Computed values

DFT-r2SCAN gives Ti2PtPdSi2 (Pmn21, no. 31) ((100) biaxial strain, ε = +3%) an average volume per atom of 15 Å³ per atom. DFT-r2SCAN gives WTa5Cr2N8 (C2/m, no. 12) (spin polarization neglected) an average volume per atom of 10 Å³ per atom. PET-OMAD-S (machine-learned potential) gives SnWO5 (Pmn21, no. 31) (+0.8% uniaxial deformation along [001]) an average volume per atom of 14 Å³ per atom. DFT-r2SCAN predicts that Ga5InN4As2 (P3m1, no. 156) has an average volume per atom of 16 Å³ per atom. DFT-PBEsol gives InBiOF5 (C2/m) an average volume per atom of 15 Å³ per atom. MACE-MPA-0 (machine-learned potential) predicts that Zr2Mo2InTe8 (Imm2, no. 44) ((001) biaxial strain, ε = +1%) has an average volume per atom of 29 Å³ per atom. MEAM (force field) predicts that Co5Pd (Amm2, no. 38) has an average volume per atom of 12 Å³ per atom. DFT-PBE predicts that NaYC2O6 (C2) (+1.6% uniaxial strain along [100]) has an average volume per atom of 13 Å³ per atom.